Computed values

Task: estimate the BEEF-vdW result for intermetallic CoNiPt<sub>2</sub> (space group #47) (Pmmm order with 17% unlike pairs) (remark: doubtful: it includes the strain energy of another functional's geometry).
Answer: energy of formation -0.1 eV per atom

Q: What does GGA-PBEsol give for SmPd3B (space group Pm-3m)?
A: The energy of formation is -0.5 eV per atom.

Q: What does GGA-PBEsol give for intermetallic Ag<sub>3</sub>Sn (space group #44)?
A: The energy of formation is 0.0 eV per atom.
In experiments on Ag3Sn (ε, Pmmn), the formation enthalpy is -16.7 kJ/mol (298 K, nominal composition Ag0.744Sn0.256, tin solution calorimetry).

Task: estimate the TM result for C<sub>2</sub>H<sub>7</sub>N<sub>3</sub>O<sub>2</sub> (space group #2) (remark: doubtful: it includes the strain energy of another functional's geometry).
Answer: energy of formation -0.2 eV per atom